1. fluorine-passivated anatase TiO2(101), 5.2 terminal + 5.2 bridging F per nm², surface Ti atom (bonded to F and 4 O, and to O of the adsorbate; 1.8 Å below the adsorbate-free surface's top heavy atom) beside reacted MoO2Cl2 (turned into Cl2FMoO2 (with F from the slab, on F and Ti)), surface coverage 0.86 nm⁻²: r2SCAN+rVV10 (remark: other products may be lower) bond length Ti-F 1.85 Å, shortest bond length Ti-O 1.92 Å, longest bond length Ti-O 1.99 Å, bond length Ti-O (to the adsorbate) 2.00 Å